{"formula": "TaWS₂Se₂", "sg": "P3m1, #156", "case": "neutral antisite tungsten on the tantalum sublattice (W_Ta), 24-atom cell", "xc": "rev-vdW-DF2", "mean outward displacement of first-shell atoms from the defect site [Å]": -0.029, "displacement d_max of the most displaced host atom [Å]": 0.050}
{"formula": "SnGeSb4Te8", "sg": "P-1", "case": "neutral Sb vacancy (site 1 of 2), 28-atom cell", "xc": "DFT-PBEsol", "mean outward displacement of first-shell atoms from the defect site [Å]": -0.143, "displacement d_max of the most displaced host atom [Å]": 0.280}
{"formula": "W₂Mo₂S₇Se", "sg": "Pm, #6", "case": "neutral antisite sulfur on the molybdenum sublattice (S_Mo) (next to 6 S), 24-atom cell", "xc": "PBE+D3(BJ)", "mean outward displacement of first-shell atoms from the defect site [Å]": 0.022, "displacement d_max of the most displaced host atom [Å]": 0.057}
{"formula": "Y₃Pd₄", "sg": "R3̄, #148", "case": "neutral palladium vacancy defect (Vac_Pd) (site 1 of 3), 28-atom cell", "xc": "DFT (r2SCAN)", "mean outward displacement of first-shell atoms from the defect site [Å]": -0.026, "displacement d_max of the most displaced host atom [Å]": 0.062}
{"formula": "W₃MoS₃Se₅", "sg": "P3m1, #156", "case": "neutral antisite sulfur on the selenium sublattice (S_Se) (site 2 of 5), 36-atom cell", "xc": "PBE+D3(BJ)", "mean outward displacement of first-shell atoms from the defect site [Å]": -0.032, "displacement d_max of the most displaced host atom [Å]": 0.033}
{"formula": "YNbB₄", "sg": "Pmmm, #47", "case": "neutral niobium vacancy defect (Vac_Nb), 24-atom cell", "xc": "DFT-PBEsol", "mean outward displacement of first-shell atoms from the defect site [Å]": 0.036, "displacement d_max of the most displaced host atom [Å]": 0.070}
{"formula": "SrCu2Ge2", "sg": "I4/mmm", "case": "neutral Cu vacancy, 25-atom cell", "xc": "DFT-PBEsol", "mean outward displacement of first-shell atoms from the defect site [Å]": -0.045, "displacement d_max of the most displaced host atom [Å]": 0.099}
{"formula": "Zr₃NbN₄", "sg": "I4/mmm, #139", "case": "neutral zirconium vacancy defect (Vac_Zr) (site 3 of 3), 32-atom cell", "xc": "DFT-PBE", "mean outward displacement of first-shell atoms from the defect site [Å]": 0.058, "displacement d_max of the most displaced host atom [Å]": 0.129}
{"formula": "GeGa₂Sb₂Te₇", "sg": "P3m1, #156", "case": "neutral antisite tellurium on the antimony sublattice (Te_Sb) (site 2 of 2), 36-atom cell", "xc": "r2SCAN+rVV10", "mean outward displacement of first-shell atoms from the defect site [Å]": 0.012, "displacement d_max of the most displaced host atom [Å]": 0.074}
{"formula": "GeSi₃C₄", "sg": "P3m1, #156", "case": "neutral germanium vacancy defect (Vac_Ge), 32-atom cell", "xc": "DFT-PBE", "mean outward displacement of first-shell atoms from the defect site [Å]": 0.147, "displacement d_max of the most displaced host atom [Å]": 0.150}
{"formula": "Hf2Ti3N5", "sg": "I4/mmm", "case": "neutral N vacancy (next to 1 Hf and 5 Ti), 50-atom cell", "xc": "DFT (r2SCAN)", "mean outward displacement of first-shell atoms from the defect site [Å]": 0.078, "displacement d_max of the most displaced host atom [Å]": 0.095}
{"formula": "GeSi₃", "sg": "P2/m, #10", "case": "neutral silicon vacancy defect (Vac_Si) (next to 2 Ge and 2 Si), 32-atom cell", "xc": "DFT-PBEsol", "mean outward displacement of first-shell atoms from the defect site [Å]": -0.408, "displacement d_max of the most displaced host atom [Å]": 0.789}